Simulation summary

## hexagonal Hf₃Ti₇Ga₃Sb₃ in P-62m, hexagonal
PBEsol results
density of states N(E) averaged over approximately EF ± 0.4 eV: 0.756 states/eV per atom

## La2YRh4Sb3 in P-4m2, neutral Rh vacancy (site 2 of 3), 30-atom cell
r²SCAN+D3(BJ)-ATM results
density of states N(E) averaged over approximately EF ± 0.4 eV: 0.645 states/eV per atom

## La2PdCu3Ge4 in P-4m2, neutral Cu-on-La antisite, 30-atom cell
HSE06 results
density of states N(E) averaged over approximately EF ± 0.4 eV: 0.358 states/eV per atom

## tetragonal ordered ZrIn₀.₅Al₀.₅ in I-4m2, tetragonal
HISS results
density of states N(E) averaged over approximately EF ± 0.4 eV: 0.348 states/eV per atom